Calculated properties

HSE06 on r2SCAN geometries predicts that an O atom (bonded to 1 In, 2 Ga and 1 Zn; 2.69 Å from the defect) at an O vacancy holding one H (charge -1; as H on metal; the missing O was bonded to 2 Ga and 1 Zn; nearest metals Ga at 1.9 Å, Zn at 2.1 Å, Ga at 2.7 Å, Ga at 3.1 Å and Zn at 3.4 Å) in amorphous InGaZnO$_{4}$ (remark: such values missed their lab check; a learned potential made the glass; it may ionize in a larger cell; metals trap two of the electrons, and in HSE06 such forms are almost never as stable as charge +1) has a quadrupole coupling C_Q of ¹⁷O of 3.25 MHz.